Zn16AsO15 in Cm
functional: B3LYP
magnetization M: 0.00 Bohr magnetons per atom

AuGeTe in #60
functional: r²SCAN+D4
magnetization M: 0.00 Bohr magnetons per atom

Ac$_3$InS$_6$ in #36
functional: r²SCAN+rVV10
magnetization M: 0.00 Bohr magnetons per atom

wurtzite MgS in P63mc
functional: r²SCAN+rVV10
magnetization M: 0.00 Bohr magnetons per atom

LaTi$_7$O$_{16}$ in #71
functional: r²SCANh
magnetization M: 0.00 Bohr magnetons per atom

OsIn$_3$ in #136
functional: r²SCAN+rVV10
magnetization M: 0.00 Bohr magnetons per atom

K$_2$AsP$_2$ in #69
functional: optB86b-vdW
magnetization M: 0.00 Bohr magnetons per atom

Rb$_2$TiTe$_2$Se in #15
functional: r²SCAN+rVV10
magnetization M: 0.00 Bohr magnetons per atom